First-principles data

r2SCAN meta-GGA gives orthorhombic sodium ytterbium fluoride NaYb2F7 [Cmm2, No. 35] a total magnetic moment per atom of 0.00 μB per atom.
r²SCAN+rVV10 predicts that orthorhombic (H3O)NO3 [Pna21, No. 33] has a single-crystal elastic constant C44 of 16.1 GPa, a single-crystal elastic constant C55 of 2.9 GPa and a single-crystal elastic constant C66 of 10.7 GPa.
r²SCAN+rVV10 gives monoclinic TlNdP2S7 [P21/c, No. 14] (remark: 4f levels left out) a calculated energy gap of 2.71 eV.
r²SCAN+rVV10 predicts that triclinic C16H15FO4 [P-1, No. 2] has a Bader volume averaged over C sites of 8.8 Å3, a Bader volume averaged over H sites of 6.4 Å3, a Bader volume averaged over O sites of 15.8 Å3 and a Bader volume averaged over F sites of 15.6 Å3.
r2SCAN meta-GGA gives tetragonal intermetallic Pd3Pt12Ga [P4/mmm, No. 123] a modulus of elasticity in shear of 61.4 GPa, an elastic modulus (E) of 170 GPa, a negative ratio of transverse to axial strain of 0.39, a density of 18.8 g/cm^3, a modulus of hydrostatic compression of 247 GPa and an elastic anisotropy index Aᵁ of 0.45.
r2SCAN meta-GGA predicts that Ti2VSe4 [C2/m] has a maximum spin moment within an atomic sphere of 2.23 μ_B.
r²SCAN+rVV10 gives monoclinic lithium copper titanium telluride Li2Cu2TiTe4 [C2/m, No. 12] a total magnetic moment per atom of 0.00 μB per atom.
r²SCAN+U shifted to the HSE06 gap predicts that triclinic BaLaNiNbO6 [P1, No. 1] has a static refractive index n(0) of 2.17, an ε∞ of 4.71, a n(589 nm) of 2.23, an optical anisotropy Δn in the long-wavelength limit of 0.029, an optical birefringence at 589 nm of 0.030 and an Abbe value of 29.
r2SCAN meta-GGA gives cubic intermetallic Nb6IrGa [Pm-3, No. 200] an ωp of 3.44 eV, an rms electron group velocity at EF of 3.08 ×10⁵ m/s and a ρ0 × λ of 14.0 ×10⁻¹⁶ Ω m².
r²SCAN+rVV10 predicts that monoclinic cesium barium uranium sulfide Cs3Ba2US6 [C2/m, No. 12] has a V/N of 33.5 Å³/atom.
r2SCAN meta-GGA gives the 121Sb Mössbauer spectrum of Sc4TiSb5 [I4/mmm] a site-averaged isomer shift δIS (rel. to InSb) of 1.27 mm/s.
r2SCAN meta-GGA gives monoclinic Ba2Ag(PO4)2 [C2/m, No. 12] a pressure derivative of the band gap of 7.0 meV/GPa, a calculated band gap volume deformation potential of -0.43 eV, a calculated change in the smallest direct energy gap per unit volumetric strain of -0.63 eV, a normalized volume derivative of the magnetic moment, (V/M)(dM/dV) of 0.08 and a modulus of hydrostatic compression of 61.8 GPa.
r²SCAN+rVV10 predicts that Na3YbAt6 [C2] has a maximum spin moment within an atomic sphere of 0.58 μ_B.
HSE06 hybrid DFT predicts that Sr3Ti2VO8 [P-3m1] has a calculated energy gap of 2.32 eV.
r2SCAN meta-GGA gives monoclinic Ba2GeO2S2 [P21/m, No. 11] a minimum Ge–O interatomic distance of 1.77 Å, a minimum Ge–S interatomic distance of 2.19 Å and a minimum Ba–O interatomic distance of 2.75 Å.
r²SCAN with spin–orbit coupling predicts that monoclinic Rb2VSe2S [C2/m, No. 12] has an energy separation of the spin-split valence bands of 0.00 meV, an α (VB spin splitting) of 0.00 eV Å, a CB spin splitting of 0.00 meV and a spin-splitting coefficient α for conduction electrons of 0.00 eV Å.